Calculated properties

| Compound | Method | Remark | E_subst for Ga replacing Ir, with μ(Ga) = E(GaH3, gas) − (3/2)E(H2, gas) and μ(Ir) = E(solid Ir) per atom [eV] |
|---|---|---|---|
| single Ga_Ir defect on a site 4.6 Å under the stepped (211) surface of Ir | r2SCAN+rVV10 on rescaled rev-vdW-DF2 geometries | the same calculation in rev-vdW-DF2 missed its lab check on pure metals | -1.88 |